When WPCl (space group P-6m2) is calculated with LAK, the electronic density of states near the Fermi level (within about 0.2 eV) is 0.585 states/eV per atom.
When Zr2CS MAX phase is calculated with r²SCAN, the electronic density of states near the Fermi level (within about 0.2 eV) is 0.212 states/eV per atom.
We ran LDA on AlB2-type YB2 (+1.5% strain applied along the [1-100] axis) and found that its electronic density of states near the Fermi level (within about 0.2 eV) is 0.321 states/eV per atom, its ⟨vF⟩ is 6.069 10⁵ m/s, its strain energy per atom is 2.720 meV per atom and its uniaxial stress (tension positive) is 5.130 GPa.
We ran GGA-PBEsol on NiCo2Ti2Si4 (space group P3m1) (+1.5% biaxial (11-20) strain at constant perpendicular cell length) and found that its electronic density of states near the Fermi level (within about 0.2 eV) is 0.523 states/eV per atom and its mean in-plane stress (negative in compression) is 5.189 GPa.
When TaHfSiGe (space group Pmm2) is calculated with PW91, the electronic density of states near the Fermi level (within about 0.2 eV) is 0.468 states/eV per atom.
When TiVCN (space group R3m) (on the lattice of TiNbCN) is calculated with r2SCAN+rVV10, the electronic density of states near the Fermi level (within about 0.2 eV) is 0.478 states/eV per atom and the ⟨vF⟩ is 3.832 10⁵ m/s.
We ran GGA-PBE on Pt (space group Fm-3m) and found that its electronic density of states near the Fermi level (within about 0.2 eV) is 1.887 states/eV per atom, its ⟨vF⟩ is 4.044 10⁵ m/s, its modulus of rigidity (Hill average) is 56.02 GPa, its Hill Young's modulus EH is 156.4 GPa, its elastic stiffness c11 is 308.6 GPa and its elastic stiffness c12 is 220.7 GPa. Experimentally, it has a shear modulus of 63 GPa, a Young's modulus of 173 GPa (fcc), a C11 of 347 GPa (fcc) and a C12 of 251 GPa (cubic, single crystal, 298 K).
When CoSi (space group F-43m) is calculated with LDA, the electronic density of states near the Fermi level (within about 0.2 eV) is 0.495 states/eV per atom and the ⟨vF⟩ is 5.772 10⁵ m/s.